{"formula": "BeO(10-10) [P63mc] deposited on NaF(100) [Fm-3m], lattice match 2", "xc": "r2SCAN+rVV10 with HSE06 band edges", "band offset VBM(film) − VBM(substrate) [eV]": 2.28, "band offset CBM(film) − CBM(substrate) [eV]": 3.04}
{"formula": "ZnCN2(110) [I-42d] deposited on WSe2(0001) [P63/mmc]", "xc": "r2SCAN+rVV10 with HSE06 band edges", "band offset VBM(film) − VBM(substrate) [eV]": -2.05, "band offset CBM(film) − CBM(substrate) [eV]": 1.46}
{"formula": "Fm-3m Ag(111) on R-3 MgPSe3(0001)", "xc": "r2SCAN+rVV10", "shortest interatomic distance across the interface [angstrom]": 2.85, "interfacial dipole shift [eV]": 0.440}
{"formula": "film of TaC(100) [Fm-3m] on Nb(110) [Im-3m]", "xc": "r2SCAN+rVV10", "ideal work of separation (W_sep) [J m⁻²]": 4.04, "shortest interatomic distance across the interface [angstrom]": 2.16, "contact potential across the interface [eV]": -0.933}
{"formula": "Pd2Si(10-10) [P-62m]/BaTiO3(110) [P4mm] contact", "xc": "r2SCAN+rVV10 with HSE06 band edges", "remark": "this method failed a lab check: a barrier's change between two metals on one substrate", "n-type SBH [eV]": 0.0443, "p-type SBH [eV]": 3.24}
{"formula": "Pbcm CaNb2O4(010) on Fm-3m Rb2Te(111)", "xc": "r2SCAN+rVV10 with HSE06 band edges", "band offset VBM(film) − VBM(substrate) [eV]": 2.15, "band offset CBM(film) − CBM(substrate) [eV]": 1.73}
{"formula": "IrTl on amorphous HfO2", "xc": "r²SCAN", "remark": "a learned potential made the glass", "work function Φ of the detached electrode [eV]": 3.72, "unrelaxed work of adhesion [J m⁻²]": 0.331}
{"formula": "film of Ru(10-10) [P63/mmc] on Sr(10-11) [P63/mmc]", "xc": "r2SCAN+rVV10", "ideal work of separation (W_sep) [J m⁻²]": 2.59, "shortest interatomic distance across the interface [angstrom]": 3.03, "contact potential across the interface [eV]": 2.29}
{"formula": "tetragonal Sn2MgY", "sg": "I-42m, no. 121", "xc": "r²SCAN", "net magnetization [μ_B/atom]": 0.0}
{"formula": "ZnTe(001) with a Pt2Ge overlayer", "xc": "r2SCAN with HSE06 band edges", "remark": "this method failed a lab check: a barrier's change between two contacts on one III–V crystal; this method failed a lab check: a barrier's change between two nitrides or other such compounds on Si or Ge", "n-type SBH [eV]": 1.26, "p-type SBH [eV]": 0.700}
{"formula": "Pna21 MgGeN2(010) on P42/mbc SeO2(100)", "xc": "r2SCAN+rVV10", "ideal work of separation (W_sep) [J m⁻²]": 0.635, "shortest interatomic distance across the interface [angstrom]": 1.83, "interfacial dipole shift [eV]": -0.684}
{"formula": "film of Ni(100) [Fm-3m] on HfO2(001) [P42/nmc]", "xc": "r2SCAN+rVV10", "shortest interatomic distance across the interface [angstrom]": 1.99, "interfacial dipole shift [eV]": 0.468}
{"formula": "film of CsHgF3(110) [Pm-3m] on YF3(111) [Pnma]", "xc": "r2SCAN+rVV10", "ideal work of separation (W_sep) [J m⁻²]": 1.17, "shortest interatomic distance across the interface [angstrom]": 2.16, "interfacial dipole shift [eV]": -0.323}
{"formula": "Rh(100) [Fm-3m]/B6O(01-12) [R-3m] contact, lattice match 2", "xc": "r2SCAN+rVV10 with HSE06 band edges", "remark": "this method failed a lab check: a barrier's change between two metals on one substrate", "n-type SBH [eV]": 1.62, "p-type SBH [eV]": 1.18}
{"formula": "P4/mmm K2PdCl4(100) on F-43m InP(111)A, fit 3", "xc": "r2SCAN+rVV10 with HSE06 band edges", "band offset VBM(film) − VBM(substrate) [eV]": -2.27, "band offset CBM(film) − CBM(substrate) [eV]": -0.606}
{"formula": "Hg0.3125Mg0.6875Se0.1875Te0.8125/MgTe heterojunction (substrate: Hg0.625Zn0.375Te(001))", "xc": "HSE06 + spin-orbit coupling", "band offset CBM(second layer) − CBM(first layer) [eV]": 1.07, "band offset VBM(first layer) − VBM(second layer) [eV]": 0.367, "calculated band gap E_g of the first layer [eV]": 1.59, "calculated band gap E_g of the second layer [eV]": 3.02}
{"formula": "film of Y2O3(110) [Ia-3] on YAlO3(001) [Pnma]", "xc": "r2SCAN+rVV10", "ideal work of separation (W_sep) [J m⁻²]": 2.28, "shortest interatomic distance across the interface [angstrom]": 1.88, "interfacial dipole shift [eV]": -1.56}
{"formula": "film of La(0001) [P63/mmc] on HfO2(101) [P42/nmc]", "xc": "r2SCAN+rVV10", "remark": "this method failed a lab check: work of separation", "ideal work of separation (W_sep) [J m⁻²]": 1.55}
{"formula": "Ba2ZrS4(001) [I4/mmm] deposited on YAlO3(100) [Pnma]", "xc": "r2SCAN+rVV10 with HSE06 band edges", "band offset VBM(film) − VBM(substrate) [eV]": 2.03, "band offset CBM(film) − CBM(substrate) [eV]": -3.97}
{"formula": "Si(110) with an Er3Si5 overlayer", "xc": "r²SCAN", "interfacial energy γ [J m⁻²]": 0.595}
{"formula": "film of AuSn(0001) [P63/mmc] on C(111) [Fd-3m]", "xc": "r2SCAN+rVV10", "shortest interatomic distance across the interface [angstrom]": 2.32}
{"formula": "I41/amd TbVO4(110) on P63mc ZnO(10-10)", "xc": "r2SCAN+rVV10", "ideal work of separation (W_sep) [J m⁻²]": 0.876, "shortest interatomic distance across the interface [angstrom]": 1.97, "interfacial dipole shift [eV]": 0.166}
{"formula": "film of InGa3N4(010) [Cm] [wurtzite (11-20)] on Ca3Ti2O7(100) [Cmc21]", "xc": "r2SCAN+rVV10", "ideal work of separation (W_sep) [J m⁻²]": 2.29, "shortest interatomic distance across the interface [angstrom]": 2.02, "interfacial dipole shift [eV]": 3.16}
{"formula": "Ru(10-10) [P63/mmc]/CuCrO2(11-20) [R-3m] contact", "xc": "r2SCAN+rVV10 with HSE06 band edges", "remark": "this method failed a lab check: a barrier's change between two metals on one substrate", "n-type SBH [eV]": 1.73, "p-type SBH [eV]": 1.53}